Q: What does r2SCAN+rVV10 with HSE06 band edges give for an indium vacancy (V(In)) in In2Ca3As4 (Pnnm, #58) (remark: further charges may be stable)?
A: The unpaired electrons (charge +1) is 0.00, the unpaired electrons (charge -1) is 0.00, the unpaired electrons (charge -2) is 1 and the unpaired electrons (charge -3) is 0.00.

Q: What does r2SCAN with HSE06 band edges give for Sb vacancy in Cu3SbSe3 (Pnma)?
A: The unpaired electrons (charge -2) is 1 and the unpaired electrons (charge -3) is 0.00.

Q: What does r2SCAN with HSE06 band edges give for a native oxygen interstitial (O(i)) in cation-ordered rock-salt NbLi3O4?
A: The unpaired electrons (charge +2) is 2, the unpaired electrons (charge +1) is 1, the unpaired electrons (charge 0) is 0.00 and the unpaired electrons (charge -2) is 0.00.

Q: What does r2SCAN+rVV10 with HSE06 band edges give for selenium-site iodine (I(Se)) in RbBSe3 (P2_1/c, #14) (site 4e at 0.04 0.69 0.86)?
A: The unpaired electrons (charge +1) is 0.00, the unpaired electrons (charge 0) is 1 and the unpaired electrons (charge -1) is 0.00.